First-principles data

S diffusion along the coincidence interface of Rh(111) with TiN(001), matched at 16:11 surface cells, rotated by 4.3°, TiN strained by 2.4% and -0.8% by GGA-PBEsol (remark: the same calculation in r2SCAN missed its lab check; an idealized interface) → activation energy for diffusion along [-101] (including any defect formation energy) 1.76 eV, activation energy for diffusion along [1-21] (including any defect formation energy) 1.76 eV, minimum activation energy over directions, referenced to bulk diffusion -0.74 eV, Ea,gb(min) − Ea,bulk + ΔE_seg -2.08 eV
surface reaction Si3H8* → SiH3SiHSiH3* + H* on silicon-terminated NbSi2(10-12) precovered with 7.8 CH3/nm², 1.53 nm² cell by r²SCAN+rVV10//rev-vdW-DF2 (remark: the same calculation in rev-vdW-DF2 missed its lab check on clean surfaces' barriers; the surface itself rearranges; it may split as it lands; the barrier may be too high, as the path starts above the reactants' lowest state; the layer rearranges into a higher form than its reference, and a lower one may exist; may include a further rebuilding of the surface) → activation energy from the adsorbed reactant 1.52 eV